First-principles data

[mBJ] GaAl4P4As [R3m], +3.6% shear strain between [0001] and [11-20]: hole mass (harmonic mean over directions) = 0.411 m_e, median energy of the optical transitions = 5.351 eV
[HSE06] LuAlH₆ [R3̄m]: volume = 8.1 Å³/atom
[MS0] zirconium mononitride [P6̄2m]: density of states within about 0.2 eV of the Fermi level = 0.654 states/eV per atom
[HSE06] HfZrTaS6, sheet, +1.2% biaxial strain in its plane (remark: doubtful): work function = 5.21 eV
[r2SCAN+D3(BJ)] ZrNbTi₂V₂Ru₂ [P4̄m2]: magnetic moment = 0.00 μB/atom
[MACE-MPA-0 (machine-learned potential)] Mn₂NiMoO₆ [R3]: volume = 11.4 Å³/atom
[r2SCAN+rVV10+SOC] Pd6BiTe2 [I4mm]: formation energy = -0.28 eV/atom
[vdW-DF-cx] NbW₄ [I4/m]: density of states within about 0.2 eV of the Fermi level = 0.391 states/eV per atom
[r2SCAN+D3(BJ)] C₃H₆Se [P2₁/c]: calculated smallest direct gap = 3.757 eV
[rev-vdW-DF2] HfZrS2Se2 [P2/m]: volume = 23.6 Å³/atom
[rMS-RPBEl] ordered Pd₂In₀.₅Ga₂.₅ [Cm]: density of states within about 0.2 eV of the Fermi level = 0.280 states/eV per atom
[HSE12] δ-Al3Ni2 [P-3m1]: calculated band gap = 0.00 eV